Simulation summary

Q: What does PET-OMat-S+D3(BJ) (machine-learned potential) give for monoclinic ordered In0.6Al0.4P0.8Sb0.2 (space group Cm)?
A: The lowest q = 0 optical phonon frequency ν_opt (minus sign if imaginary) is 38.23 cm-1.

Task: estimate the DFT (LDA) result for Sn_{Ge}^{0} (next to 3 Si) in monoclinic ordered SnSi1.5Ge1.5C (space group Cm) (30-atom cell, from the pure elements).
Answer: energy of formation 0.84 eV

Q: What does DFT (PBEsol) give for monoclinic GaIn2Sc3N6 (space group C2/m) (remark: doubtful: it includes the strain energy of another functional's geometry)?
A: The energy of mixing ΔE_mix (reference states: ScGaN2 and ScInN2, both in space group P4/mmm) is 2.977 meV atom⁻¹.

Task: estimate the r2SCAN+D3(BJ) result for Cd_{Ga} in monoclinic GaIn2Sb3 (space group Cm) (1 in 5) (remark: doubtful: it includes the strain energy of another functional's geometry).
Answer: substitutional energy 0.46 eV